Simulation summary

| formula | space group | method | calculated band gap with spin-orbit coupling [eV] |
|---|---|---|---|
| BiGa$_{2}$Rh$_{5}$Y$_{2}$ | P4/mbm | r²SCAN | 0.00 |
| CuZrSnS4 | Imma | HSE06 | 0.00 |